MoS₂Te₂W in P2₁/m, no. 11, P_{S} center (next to 3 W), 1 in every 8 substituted
functional: r2SCAN+D3(BJ)
substitution energy: 1.58 eV

AuCaP in P6₃/mmc, no. 194, Si_{P} center, 1 in every 8 substituted
functional: SevenNet-0+D3(BJ) (machine-learned potential)
substitution energy: 0.65 eV

LuMn6Sn6 in P6/mmm, Sb substituting for Sn (site 2 of 3), 1 in 18
functional: r2SCAN+rVV10
remark: doubtful: it includes the strain energy of another functional's geometry
substitution energy: 0.02 eV

AuGa₂Pd₂ in P4/mbm, no. 127, Cu_{Au} center, 1 in every 6 substituted
functional: BEEF-vdW
remark: doubtful: it includes the strain energy of another functional's geometry
substitution energy: 0.32 eV

Ti2C in I41/amd, Sn substituting for Ti, 1 in 16
functional: HSE06
substitution energy: 2.79 eV

Al₃Pt₅ in Pbam, no. 55, Pd_{Pt} center (next to 5 Al and 7 Pt), 1 in every 20 substituted
functional: r2SCAN
substitution energy: 0.05 eV

Pt2Se3Te in P2/m, Br substituting for Te, 1 in 4
functional: r2SCAN+rVV10
substitution energy: 0.36 eV

CuS₃SnY in Ama2, no. 40, Cd_{Cu} center, 1 in every 6 substituted
functional: BEEF-vdW
remark: doubtful: it includes the strain energy of another functional's geometry
substitution energy: 1.39 eV

CoMo₂NiSi₂ in R3m, no. 160, Sb_{Si} center (4-fold site), 1 in every 8 substituted
functional: LDA
remark: doubtful: it includes the strain energy of another functional's geometry
substitution energy: 0.99 eV

HgS₄Te₂Zn₅ in R3, no. 146, Cl_{S} center (site 1 of 2), 1 in every 8 substituted
functional: HSE06
remark: doubtful: it includes the strain energy of another functional's geometry
substitution energy: 0.55 eV

Ir₂MnTa in P4/mmm, no. 123, Hf_{Ta} center, 1 in every 8 substituted
functional: PBEsol
substitution energy: -0.25 eV

AgLa₂Pd₄Si₃ in P-4m2, no. 115, Sb_{Si} center (4-fold site), 1 in every 12 substituted
functional: BEEF-vdW
substitution energy: -0.71 eV

antiperovskite Ca₃NTl, Pb_{Ca} center, 1 in every 24 substituted
functional: r2SCAN+SOC
remark: doubtful: it includes the strain energy of another functional's geometry
substitution energy: 1.46 eV

InAl5 in P4/mmm, Si substituting for Al (site 1 of 3), 1 in 20
functional: MS-PBEl
remark: doubtful
substitution energy: 0.42 eV

paramontroseite vanadium dioxide, La_{V} center, 1 in every 8 substituted
functional: SOGGA
remark: doubtful: it includes the strain energy of another functional's geometry
substitution energy: -1.94 eV

CGeSiSn in I2₁2₁2₁, no. 24, B_{C} center, 1 in every 8 substituted
functional: r2SCAN
remark: doubtful
substitution energy: -0.23 eV